First-principles data

hybrid DFT (HSE06) predicts that wurtzite BeO alloyed with Zn at 8.33% of the cation sites (stress-free, one quasi-random Be44Zn4O48 cell, single domain) (remark: not checked against measurements) has an elastic constant C11 of 420 GPa, an elastic constant C12 of 131 GPa, an elastic constant C13 of 101 GPa, an elastic constant C33 of 449 GPa and an elastic constant C44 of 131 GPa.
hybrid DFT (HSE06) predicts that an Si2=N• dangling bond near the Si3N4/Si(111) interface (3.1 Å into the amorphous Si3N4 from interface 2) (remark: one site in one model; shallow levels aren't counted) has a stable charge across the gap of Si of -1 e.
PBEsol + dilute-defect thermodynamics gives monoclinic AuAl (P2_1/m) (0.2 at.% excess Al, cell with β = 92°) (remark: the same calculation in r2SCAN missed its lab check on diffusion in compounds) an effective activation energy at 300 °C of diffusion by the Al vacancy, formation plus migration (across (100)) of 2.35 eV and an effective activation energy at 300 °C of diffusion by the Au interstitial, formation plus migration (across (100)) of 3.17 eV.
PBE0-D3(BJ)//ωB97X-D3(BJ) gives the gas-phase dissociation GeHMe2 → GeMe2 + H (remark: not checked against measurements; a structure keeps a stray imaginary mode) a bond dissociation energy at 0 K of 2.31 eV.
r²SCAN+rVV10 gives MoF6 adsorbed on Mo(110)-(2×1)-O with 0.5 ML O in threefold hollows (coverage 0.89 per nm², intact) (remark: partly dissociated, with a bond stretched by over 18%; at best metastable, as a reacted form is lower in r2SCAN+rVV10; a bond of the surface opens) a net Bader charge on the adsorbate of -1.37 e, a work function change on adsorption of 0.90 eV and a magnitude of the adsorbate's Hirshfeld spin moment of 1.76 μB.
DFT (r2SCAN) predicts that La-doped ZnO (P63mc, 6.25% of Zn sites substituted, 2.6×10²¹ cm⁻³) (periodic array of neutral dopants, at the undoped r2SCAN lattice, no spin-orbit coupling) (remark: the same calculation in HSE06 missed its lab check) has an optical effective mass of the electrons of 0.589 m_e and a unscreened plasma energy of 2.49 eV.
DFT (PBEsol) gives the nickel disilicide(113) surface (fluorite structure, unreconstructed, terrace ending in a whole Si-Ni-Si layer, vicinal to (111), lowest-energy edge termination in PBEsol at midway chemical potentials, whose least coordinated atom is Si with 5 neighbours, stoichiometric) (remark: not checked against measurements) a work function of 4.96 eV.
r²SCAN-D4//ωB97X-D3(BJ) predicts that the gas-phase EI fragmentation VOF2 + e⁻ → [VOF]⁺ + F + 2e⁻ (remark: not checked against measurements) has a thermochemical threshold energy at 0 K of 14.54 eV.
RPBE//rev-vdW-DF2 predicts that AlH2(dmap) adsorbed on Cu(111) (dmap: 1-dimethylamino-2-propoxide) (remark: the same calculation in rev-vdW-DF2 missed its lab check; some starts fell apart, so it may be short-lived) has an adsorption energy (negative if bound) of -0.57 eV and a formation energy (against Al(s), CH4(g), H2O(g), NH3(g) and H2(g)) of 4.53 eV.
DFT (LDA) gives Be/Zr co-substituted wurtzite GaN with cation-site fractions of 16.7% Be and 16.7% Zr (stress-free, one quasi-random Ga32Be8Zr8N48 cell) (remark: not checked against measurements) a static permittivity perpendicular to c (at fixed strain) of 11.74 and a static permittivity along c (at fixed strain) of 17.28.
DFT (r2SCAN) predicts that an O atom (bonded to 4 In; 3.42 Å from the defect) at an O vacancy (charge +2; the missing O was bonded to 3 In and 1 Ga; nearest metals In at 2.4 Å, In at 2.4 Å, In at 2.7 Å, Ga at 3.0 Å and Ga at 3.5 Å) in a-InGaO (In:Ga = 3:1) (remark: such values missed their lab check; a learned potential made the glass; includes a lasting rearrangement of the glass) has a quadrupole coupling C_Q of ¹⁷O of -2.11 MHz and a field-gradient asymmetry η of 0.65.
DFT (r2SCAN) predicts that a C–As defect pair (CAs–AsGa) in cubic gallium arsenide (charge -1, C3v symmetry, local vibrational mode: the highest of 2, 2-fold degenerate) (remark: the cell may be too small) has a share of the mode's kinetic energy (on the defect's C) of 0.93, a share of the mode's kinetic energy (on a Ga 2.06 Å from the defect's C, the highest in share of 3 such) of 0.02, a share of the mode's kinetic energy (on a Ga 2.06 Å from the defect's C, the 2nd highest in share of 3 such) of 0.02 and a share of the mode's kinetic energy (on a Ga 2.06 Å from the defect's C, the 3rd highest in share of 3 such) of 0.02.
HSE06 on r²SCAN+rVV10 geometries predicts that a slab model of the monoclinic Hf0.5Zr0.5O2 (110) surface (P21/c, free-standing, 3 cation layers) (Hf and Zr in alternate planes, bare) (remark: not checked against measurements; it may have no barrier to the lower form; only metastable) has a surface energy (mean of both faces) of 1.79 J/m2, an energy relative to the bulk monoclinic (P21/c) phase of 1422.1 meV per cation and a magnitude of the difference between its faces' vacuum levels of 0.05 eV.
optB88-vdW//r²SCAN+rVV10 predicts that a full inhibitor layer of ethanol (bound by EtOH + OH* → C2H5O* + H2O) on amorphous WO3 surface bearing 4.1 OH groups per square nanometer, a model of the native oxide on W metal (1.46 nm² cell, 3.4 molecules per nm²) (remark: r2SCAN+rVV10 missed its lab check on layers' densities and losses; another form might fill its gaps; one patch of a glass that a learned potential made; this layer may not form) has a mean reaction energy per molecule of -0.30 eV and a reaction energy of putting back the most weakly held molecule of -0.05 eV.
ωB97X-D3(BJ) gives gaseous Sn(nBu)Cl3 (name: butyltrichlorotin) a Hirshfeld charge on the Sn atom of 0.54 e, a Hirshfeld charge on the butyl ligand of 0.03 e and a Hirshfeld charge on each Cl atom of -0.19 e.
ωB97X-D3(BJ) gives gaseous BHCl2⁻ (doublet, anion of: dichloroborane) a zero-point energy of 0.355 eV.
scalar-relativistic MP2 gives the He + Mo system (two neutral atoms in free space) (lowest electronic state found, head-on collision, by centre-of-mass energy) (remark: not checked against measurements) a distance of closest approach (at 1 eV) of 1.832 Å, a distance of closest approach (at 3 eV) of 1.492 Å, a distance of closest approach (at 10 eV) of 1.167 Å, a distance of closest approach (at 30 eV) of 0.902 Å, a distance of closest approach (at 100 eV) of 0.637 Å and a distance of closest approach (at 300 eV) of 0.4432 Å.
DFT (r2SCAN) gives an In atom (neighbours O at 2.10, 2.10, 2.11, 2.16 and 2.28 Å; nearest metal Zn at 2.91 Å; 2.39 Å from the defect) at an O vacancy (charge +1; the missing O was bonded to 1 In, 2 Ga and 1 Zn; nearest metals Ga at 1.8 Å, In at 2.4 Å, Ga at 2.4 Å, Zn at 2.4 Å and Ga at 3.5 Å) in amorphous multicomponent oxide with In, Ga and Zn cations in a mole ratio of 1:2:1 (remark: not checked against measurements; a learned potential made the glass; this method's Ga and In couplings were 30 to 70% too small in two measured radicals; the isotropic part lacks core polarization; this form is never the stable one in HSE06) an isotropic ¹¹⁵In hyperfine coupling of 122 MHz, a principal ¹¹⁵In hyperfine value (smallest in size) of 114 MHz, a principal ¹¹⁵In hyperfine value (middle in size) of 115 MHz and a principal ¹¹⁵In hyperfine value (largest in size) of 136 MHz.
PBE0-D3(BJ) gives the gas-phase reaction MgCp(SMe) → MgCp + SMe (remark: not checked against measurements) a bond dissociation enthalpy at 298 K of 304.5 kJ/mol and a reaction entropy at 298 K and 1 bar of 133 J/(mol K).
r²SCAN ΔSCF on r²SCAN+rVV10 geometries predicts that an Al atom (in AlClHO; bonded to O and Cl, and to 3 O of the surface) of the adsorbed product of the step O-AlCl2* + H2O → O-AlCl(OH)* + HCl (earlier: AlCl3 monomer binds at O-H and loses Cl as HCl) on hydroxyl-terminated α-Al2O3(0001) at a bridging OH coverage of 15.3 nm⁻² (coverage 0.73 per nm²) (remark: its lab check passed, but had no case like this; the product may have lower forms) has a core-level Al 2p3/2 binding-energy shift (relative to the substrate's own line) of 0.70 eV, an initial-state part of the Al 2p3/2 shift (relative to the substrate's own line) of 0.35 eV and a final-state (screening) part of the Al 2p3/2 shift (relative to the substrate's own line) of 0.35 eV.
optB86b-vdW predicts that 5-layer MoS2 with AbA BaB AcA BaB AbA stacking (sites lettered from the bottom, anions in capitals) (remark: not checked against measurements) has a spacing between the facing atomic planes of layers 1 and 2 (from the bottom) of 3.060 Å, a spacing between the facing atomic planes of layers 2 and 3 (from the bottom) of 3.038 Å, a spacing between the facing atomic planes of layers 3 and 4 (from the bottom) of 3.038 Å and a spacing between the facing atomic planes of layers 4 and 5 (from the bottom) of 3.060 Å.
optB88-vdW//rev-vdW-DF2 predicts that cyclo[CH2CH2CHCHCH] adsorbed on Si-terminated C49-TiSi2(021) (axes a < c < b) (remark: the same calculation in rev-vdW-DF2 missed its lab check) has a formation energy (against CH4(g) and H2(g)) of 4.30 eV.
r²SCAN+rVV10 predicts that substitutional Au on the Sn site (AuSn) in alpha-tin monoxide has a distance from the Au atom to its nearest neighbour, O (charge -1) of 2.89 Å, a displacement of the Au atom from the lattice site (charge -1) of 0.87 Å, a distance from the Au atom to its nearest neighbour, O (charge -2) of 2.97 Å and a displacement of the Au atom from the lattice site (charge -2) of 0.90 Å.
hybrid DFT (HSE06) predicts that an Al atom (bonded to 5 O at 1.73 to 1.91 Å; 4.3 Å into the amorphous Al2O3 from the interface) in a stack of non-crystalline Al2O3 layer over a non-crystalline SiO2 underlayer (remark: one small model of the interface) has an intrinsic-atomic-orbital (IAO) charge of Al (ground state) of 1.33 e.